Calculated properties

Calculations on a Sr2SnS4(001) slab (Ama2) with r2SCAN+rVV10 yield a surface energy σ of 0.57 J m-2.
Calculations on a HfZrO4(11-1) slab (P2_1) with r²SCAN yield a surface energy σ of 1.41 J m-2.
Calculations on Pt2Te (P63/mmc) with the RPA on formation and cohesion (on r2SCAN's orbitals) yield a cohesive energy in the random-phase approximation of 4.61 eV atom⁻¹ and a compound formation energy from RPA total energies of -0.153 eV atom⁻¹.
Calculations on the (411) surface of ferrite (Fe) with r²SCAN yield a workfunction of 3.82 eV. In experiments on Fe (Im-3m), the work function is 4.81 eV.
With the RPA on formation and cohesion (on r2SCAN's orbitals), we obtain for PbZrO4 (I4_1/a) a cohesive energy in the random-phase approximation of 5.41 eV atom⁻¹.
With r2SCAN+U, we obtain for Cu2NiSiO5 (C2/m) a theoretical electronic band gap of 0.26 eV.
Calculations on a Hf2Zr3In3(114) slab (Immm) with r²SCAN yield a surface energy σ of 1.52 J m-2.
Calculations on Ba2O(SO4) (I4/mcm) with HSE yield a theoretical electronic band gap of 3.61 eV.